With PBEsol ΔSCF on r2SCAN+rVV10 geometries, we obtain for a surface O atom (bonded to 2 Si; 2.8 Å below the adsorbate-free surface's top heavy atom) beside reacted RuO4 (turned into CH3O4Ru (with CH3 from the slab, on Si)) on CH3-functionalized a-SiO2 with 4.1 Si-CH3 sites per nm² (coverage 0.69 × 10¹⁴ cm⁻²) (remark: its lab check passed, but had no case like this; one small patch, and a learned potential made the glass; other products may be lower) a core-level O 1s binding energy (from the vacuum level of the adsorbate-free surface, calibrated to one measured line) of 537.33 eV and a core-level O 1s binding-energy shift (relative to the substrate's own line) of 0.03 eV. With PBEsol ΔSCF on r2SCAN+rVV10 geometries, we obtain for a surface O atom (bonded to 2 Hf, and to Hf of the adsorbate; 0.2 Å below the adsorbate-free surface's top heavy atom) beside the adsorbed product of the step O-Hf(NEtMe)3* + H2O → O-Hf(NEtMe)2(OH)* + HNEtMe (earlier: Hf(NEtMe)4 binds at O-H and loses NEtMe as HNEtMe) on hydroxylated monoclinic HfO2(001), with 7.6 bridging OH per nm² (coverage 0.95 per nm²) (remark: its lab check passed, but had no case like this; the product may have lower forms) a core-level O 1s binding energy (from the vacuum level of the adsorbate-free surface, calibrated to one measured line) of 535.35 eV and a core-level O 1s binding-energy shift (relative to the substrate's own line) of -0.06 eV. Calculations on a surface O atom (bonded to 2 Al, and to Al of the adsorbate; accepting an H bond from O; level with the adsorbate-free surface's top heavy atom; one of 2 alike) beside the adsorbed product of the step O-H* + O-AlMe2* → (O)2AlMe* + CH4 (earlier: AlMe3 monomer binds at O-H and loses Me as CH4) on hydroxylated α-Al2O3(0001) (15.3 bridging OH/nm²) (coverage 0.73 × 10¹⁴ cm⁻²) with r2SCAN ΔSCF on r2SCAN+rVV10 geometries (remark: its lab check passed, but had no case like this; the product may have lower forms) yield a core-level O 1s binding energy (from the vacuum level of the adsorbate-free surface, calibrated to one measured line) of 533.92 eV, a core-level O 1s binding-energy shift (relative to the substrate's own line) of -0.32 eV, an initial-state part of the O 1s shift (relative to the substrate's own line) of -0.65 eV and a final-state (screening) part of the O 1s shift (relative to the substrate's own line) of 0.33 eV.